First-principles data

hexagonal WC, +3.6% shear deformation between [1-100] and [11-20] by WC+SOC => D(E) averaged from about 0.2 eV below to about 0.2 eV above EF 0.153 states/eV per atom, average band velocity magnitude at EF 4.897 10⁵ m/s
TiTa2Nb2Ru5 (space group P4/mmm, no. 123), +3% equibiaxial strain in (001) by r²SCAN => D(E) averaged from about 0.2 eV below to about 0.2 eV above EF 1.171 states/eV per atom, mean in-plane normal stress in the tension-positive convention 6.190 GPa
Ta2NbSe2Te4 (space group Cm), +1.5% uniaxial strain along [001], other dimensions held by LDA => D(E) averaged from about 0.2 eV below to about 0.2 eV above EF 0.343 states/eV per atom
MnFePd6 (space group P4/mmm, no. 123), using the MnFeNi6 cell parameters by LDA => D(E) averaged from about 0.2 eV below to about 0.2 eV above EF 0.800 states/eV per atom, spin polarisation of the electronic states near the Fermi level -0.71 %, maximum local spin moment 3.227 μB
WRe3 (space group P4/mmm) by LAK => D(E) averaged from about 0.2 eV below to about 0.2 eV above EF 0.789 states/eV per atom
ordered Pt2Ge0.5Si0.5 (space group P-6m2, no. 187), at p = 6 GPa by PBEsol+SOC => D(E) averaged from about 0.2 eV below to about 0.2 eV above EF 0.491 states/eV per atom
HfTiB4 (space group P6/mmm), +3.6% uniaxial strain along [0001] by PBEsol => D(E) averaged from about 0.2 eV below to about 0.2 eV above EF 0.116 states/eV per atom, energy relative to the unstrained structure 14.69 meV atom⁻¹, uniaxial normal stress (compression negative) 14.39 GPa
Cu4BiAs (space group P4mm, no. 99) by PBE+D3(BJ) => D(E) averaged from about 0.2 eV below to about 0.2 eV above EF 0.329 states/eV per atom